Computed values

r2SCAN+rVV10//rev-vdW-DF2 predicts that the elementary step CH3C(CH2)OH* + * → CH2C(CH2)OH* + H* on Cu(111) (remark: not checked against measurements) has an energy of reaction with all species adsorbed separately of 0.21 eV.

ωB97M-V//ωB97X-D3(BJ) gives the gas-phase dissociation 1-C6H12⁺ → CH2CHCH2CH2 + C2H5⁺ (parent molecule: 1-hexene) (remark: not checked against measurements) an energy change on dissociation at 0 K of 2.56 eV.

ωB97M-V/SMD//B3LYP-D4 predicts that the aqueous cleavage of the Si-Si bond of Si(BH3⁻)(SiH3)(OH)-SiH3 (a cluster model of silicon with boron) by OH⁻ (1 M etchant, 3 more waters treated explicitly, associative channel) (remark: this method missed its lab check; the change with temperature is unreliable; continuum solvation is poor at so high a charge) has a ΔG‡(80 °C, largest rise from reactants or any earlier minimum) of 84.9 kJ/mol and a log10(k_Eyring/s⁻¹) per bond at 80 °C with 1 mol/L etchant of 0.3.

detailed balance with unit sticking on r2SCAN+rVV10//rev-vdW-DF2 gives atomic F adsorbed on Ni-terminated δ-Ni2Si(100) (axes b < a < c) (remark: the same calculation in rev-vdW-DF2 missed its lab check on binding energies) a log10 of the rate constant for desorption in s⁻¹ at 200 °C of -33.9, a log10 of the rate constant for desorption in s⁻¹ at 300 °C of -25.5 and a log10 of the rate constant for desorption in s⁻¹ at 400 °C of -19.6.

r2SCAN+rVV10//rev-vdW-DF2 predicts that the elementary step C2H5* + * → CH3CH* + H* on Rh(211) (remark: not checked against measurements; the slab's lower magnetic state isn't used) has an energy of reaction with all species adsorbed separately of -0.23 eV.

ωB97M-V/SMD//B3LYP-D4 predicts that the aqueous cleavage of the Si-O bond of Si(OSiH3)2(NH2)-OSiH3 (a cluster model of silicon oxynitride) by H3PO4 (3 further explicit waters, etchant at 1 mol/L, associative path) (remark: this method missed its lab check; probably overstates the barrier, as another protonated group would leave first) has a ΔG‡(25 °C, largest rise from reactants or any earlier minimum) of 54.5 kJ/mol and a log10(k_Eyring/s⁻¹) per bond at 25 °C with 1 mol/L etchant of 3.2.

r2SCAN+rVV10 gives benzoic acid adsorbed on clean Ru(0001) surface (surface cell area 1.01 nm²) a shortest carbon–ruthenium distance, from the molecule to the surface of 2.13 angstrom, a shortest oxygen–ruthenium distance, from the molecule to the surface of 2.21 angstrom, a largest adsorption-induced C–C bond stretch in the molecule of 4 % and a Bader charge of the adsorbate of -0.77 e.

r2SCAN+rVV10 predicts that the reaction BH3(g) + H* → BH2* + H2(g) (exchange with a surface group; the two bonds swap partners) at a surface Ge atom next to Ge on Si(001) surface with a 2×1 surface unit cell and H termination (2.36 nm² supercell) has a B-Ge bond length of the newly formed bond in the product of 1.98 angstrom.

LAK on r2SCAN geometries gives an O atom (of a hydroxyl; neighbours In at 2.24 Å (which has 6 O), In at 2.25 Å (6 O), In at 2.26 Å (5 O); H at 0.976 Å; 0.98 Å from the defect) at interstitial H (charge -1; as a hydroxyl; nearest metals In at 2.7 Å, In at 2.8 Å, In at 2.8 Å, Ga at 2.8 Å and Ga at 2.9 Å) in InGaZnO4 (amorphous, low density, 4.75 g/cm³) (remark: such values missed their lab check; a learned potential made the glass; it may ionize in a larger cell; metals trap two of the electrons, and in HSE06 such forms are almost never as stable as charge +1; includes a lasting rearrangement of the glass) a ¹⁷O quadrupole coupling C_Q (eQV_zz/h) of -5.84 MHz and an EFG asymmetry parameter η of 0.38.

optB88-vdW//rev-vdW-DF2 gives atomic H adsorbed on Mo(110) precovered with 24.0 B per nm² (1.75 nm² cell) (remark: the same calculation in rev-vdW-DF2 missed its lab check on clean surfaces; the search may have missed a lower arrangement of the layer) a formation energy E_f with respect to gaseous H2 of -0.80 eV.

DD-PBE0 on HSE06 geometries gives silicon-site phosphorus paired with silicon-site boron in β-trisilicon tetranitride in No. 176 (charge +1, spin 1/2, about C1 symmetry, nucleus: Si with 4 N at 1.71 to 1.82 Å, 1.82 Å from the atom with the most spin) (remark: the isotropic part lacks core polarization) a ²⁹Si Fermi contact term of 26.0 MHz and an anisotropic part b of the silicon-29 hyperfine interaction (where A∥ = a + 2b) of 0.29 MHz.

r²SCAN predicts that an O atom (bonded to 1 In, 1 Ga and 1 Zn; 2.74 Å from the defect) at interstitial H (charge +1; as a hydroxyl; nearest metals Zn at 2.5 Å, Ga at 2.5 Å, In at 2.6 Å, Ga at 2.7 Å and In at 2.8 Å) in amorphous 2:1:1 indium-gallium-zinc oxide (remark: such values missed their lab check; a learned potential made the glass; the sign means little, as η is near 1) has a ¹⁷O quadrupole coupling C_Q (eQV_zz/h) of 2.56 MHz and an EFG asymmetry parameter η of 0.90.

RPBE//r2SCAN+rVV10 predicts that the reaction Hf* + F* + Htfac(g) → Hf(tfac)* + HF(g) (tfac = trifluoroacetylacetonate) at a top Hf atom (originally bonded to 6 F) on HfF4 (100) (1.52 nm² supercell) (remark: not checked against measurements) has a reaction energy of the ligand uptake step of 0.32 eV.

B2GP-PLYP-D3(BJ)//ωB97X-D3(BJ) predicts that the gas-phase dissociation AlMeCl → AlMe + Cl (remark: not checked against measurements) has a bond strength (BDE, 0 K) of 3.62 eV.

PW6B95-D3(BJ)//ωB97X-D3(BJ) gives an intermediate of the gas-phase ligand exchange InCp + AlH3 → InH + AlH2Cp (singlet state, old and new bonds both present) (remark: not checked against measurements) a relative enthalpy at 298 K (vs. separated reactants) of -54.7 kJ/mol.

GGA-PBEsol predicts that Si randomly substituted for Rh in rhodium monosilicide in No. 62 (concentration 24% on the rhodium sublattice, 12.0 per 100 sites overall) (remark: a cell changed shape, which a film might not allow) has a mass density of 6.65 g/cm³ and a volume dilatation referred to a perfect lattice of as many sites (uncertain by no less than 0.5 percentage points) of 4.4 %.

HSE06 on r2SCAN geometries predicts that an O atom (bonded to 2 Ga and 2 Zn; 2.74 Å from the defect) at an O vacancy (charge 0; the missing O was bonded to 1 In, 1 Ga and 2 Zn; nearest metals Ga at 1.7 Å, Zn at 1.7 Å, Zn at 1.9 Å, In at 2.8 Å and Ga at 3.5 Å) in amorphous 1:3:6 indium-gallium-zinc oxide (remark: such values missed their lab check; a learned potential made the glass; the sign means little, as η is near 1) has a ¹⁷O quadrupole coupling C_Q (eQV_zz/h) of -2.66 MHz.

GGA-PBEsol gives the tetragonal (P42/nmc) phase of Hf0.5Zr0.5O2 doped with Mg on 6.25% of cation sites, with 3.12% of the O sites vacant for charge compensation (σ = 0, single SQS configuration, Hf15Zr15Mg2O62) (remark: not checked against measurements) a shortest cell edge in the pseudocubic setting of 5.060 angstrom, an intermediate pseudocubic lattice parameter of 5.064 angstrom and a largest pseudocubic lattice parameter of 5.138 angstrom.

B2GP-PLYP-D3(BJ)//ωB97X-D3(BJ) predicts that the gas-phase ion-pair formation e⁻ + TiCl3(OtBu) → TiCl3⁻ + OtBu⁺ (rearranged) + e⁻ (remark: not checked against measurements) has a thermochemical threshold at 0 K of 8.36 eV.

PBEsol ΔSCF on r2SCAN+rVV10 geometries gives an F atom (in C5HF6O2; bonded to C; F-C 1.33 Å; one of 3 alike) of reacted hexafluoroacetylacetone (enol) (split into C5HF6O2 (on Ga and O) and H (on O)) on clean β-Ga2O3(010) surface (at a coverage of 0.73/nm²) (remark: not checked against measurements; the surface is metastable, as it has a lower form; other products may be lower) a F 1s binding energy shift relative to F bonded to C in gas-phase hexafluoroacetylacetone (1.34 Å from its heavy neighbor) of -0.44 eV.

r2SCAN-D4//ωB97X-D3(BJ) gives the gas-phase ion-pair formation e⁻ + Ta(OEt) → Ta⁺ + OEt⁻ + e⁻ (remark: not checked against measurements; an atom's spin-orbit lowering may be too small) a thermochemical threshold at 0 K of 10.04 eV.

optB88-vdW//rev-vdW-DF2 predicts that the reaction Ni(CH2CHCH2)(Cp)* → Ni(Cp)* + CH2CHCH2* on Ni/Si-terminated NiSi(111) precovered with 2.6 Si per nm² (1.16 nm² cell) (remark: the same calculation in rev-vdW-DF2 missed its lab check on clean surfaces' barriers) has an activation energy from the adsorbed reactant of 0.31 eV and a transition-state level on the energy profile, with the gas-phase reactant as zero of -1.49 eV.

rev-vdW-DF2 gives the reaction SiClI3* → SiI3* + Cl* on Si-terminated TaSi2(10-12) (remark: not checked against measurements) an energy of reaction with all species adsorbed separately of -1.41 eV.

r2SCAN+rVV10//rev-vdW-DF2 gives the reaction 8 Al(CH3CH(CH2)CH3)3(g) + RuCl2(CO)3(g) → RuAl6(s) + 2 AlCl(g) + 12 CH3CH(CH3)CH3(g) + 12 CH3C(CH2)CH3(g) + 3 CO(g) (remark: this method missed its lab check, putting depositions too far uphill) an electronic energy of reaction of 1.69 eV, a ΔG_rxn (200 °C, each gas at 1 bar) of -13.41 eV, a ΔG_rxn (300 °C, each gas at 1 bar) of -16.36 eV and a ΔG_rxn (400 °C, each gas at 1 bar) of -19.26 eV.

r2SCAN+rVV10 predicts that one Ne atom in sp²-hybridized amorphous BN (at the top of the barrier for crossing a ring of 9 B and 9 N at one periodic cell's bottleneck, centred 2.17 Å from the nearest atom of the undisturbed structure, closest gas–glass contact Ne–N 2.36 Å) (remark: the glass is a bond-switching model) has a Bader charge on Ne of -0.04 e, a largest single-atom displacement of the glass network of 0.21 angstrom and a deformation energy of the glass of 0.16 eV.

HISS + transition-state theory with a kT/h prefactor gives a near-interfacial Si DB (back bonds to 2 O and 1 Si) in the SiO2/Si0.75Ge0.25(110) structure with Si0.75Ge0.25 constrained in-plane to the Si lattice (1.4 Å into the amorphous SiO2 from interface 1, total charge +1, reaction: Si-H → bare Si + H in a nearby bond) (remark: one path at one site in one model; the same calculation in HSE06 missed its lab check) a common logarithm of the zero-point-corrected back-reaction rate in s⁻¹ at 125 °C of 6.3 and a common logarithm of the zero-point-corrected back-reaction rate in s⁻¹ at 400 °C of 9.3.

rev-vdW-DF2 predicts that the CCHCHCHCHCH ring adsorbed on Co(0001) has a shortest C-Co distance (adsorbate C, surface Co) of 1.91 angstrom and a maximum C-C bond length within the adsorbate of 1.46 angstrom.

DD-RSH-CAM predicts that fluorine at an interstitial site in ordered Ge0.25Si0.75 in No. 115 (chemically ordered alloy) (remark: a lower state may be missing; this method missed its lab check) has an ε(−1/+1) − Ev of 0.66 eV and an Ec − ε(−1/+1) of 0.24 eV.

GGA-PBEsol predicts that Cl on O's site in a stack of amorphous Al2O3 between Mo(110) electrodes (1.8 Å from the electrode's outer plane at interface 1, at a site bonded to 1 Al + 3 Mo, 8.9×10¹³ per cm²) (remark: one site in one model; includes another atom's leaving its site; includes a wider rearrangement of the stack; only its sign was checked against measurements) has a ΔSBH for electrons (positive = increase in effective work function) of -0.58 eV.

PBEsol ΔSCF on r2SCAN geometries gives germanium-site aluminum in α-quartz germanium oxide (charge -1, atom: Ge with 4 O at 1.71 to 1.77 Å, 3.1 Å from the defect) (remark: such values missed their lab check) an EB(Ge 2p) − EB(Ge 2p, perfect crystal) of -0.90 eV.

transition-state theory on optB88-vdW//r2SCAN+rVV10 predicts that the reaction HfCp(NMe2)3 → Hf(C5H5)(NMe2)2* + NMe2* (HfCp(NMe2)3 = (cyclopentadienyl)tris(dimethylamido)hafnium) at a full inhibitor layer of 1,3-dimethylimidazol-2-ylidene (bound by IMe → C5H7N2* + ½ H2; 3.4 per nm²) on clean W(110) surface (supercell area 1.48 nm², p_gas = 10 Pa) (remark: not checked against measurements; from a constrained structure, not a true saddle; the final products' energy is unknown; the inhibitors move aside, over an unknown barrier; with estimated vibrations) has a log10 of the net turnover frequency in s⁻¹ at 150 °C, neglecting competing reactions of -63.7, a log10 of the net turnover frequency in s⁻¹ at 250 °C, neglecting competing reactions of -52.9 and a log10 of the net turnover frequency in s⁻¹ at 350 °C, neglecting competing reactions of -45.5.

HSE06 (partly with r2SCAN force constants) + T-matrix and Boltzmann transport predicts that hafnium-site phosphorus in monoclinic hafnium dioxide (off-centre P configuration, q = +1, n_def = 1 × 10^20 cm^-3, phonon–electron scattering omitted, directional avg.) (remark: the same calculation in r2SCAN missed its lab check on dopants that give free carriers; the defect's scattering is probably a little low; the host's anharmonic force constants fit less well than usual) has a phonon thermal conductivity at 300 K with mean free paths limited to 20 nm by boundary scattering of 4.13 W/mK, a phonon thermal conductivity at 300 K with mean free paths limited to 100 nm by boundary scattering of 5.71 W/mK and a phonon thermal conductivity at 300 K with mean free paths limited to 1000 nm by boundary scattering of 7.64 W/mK.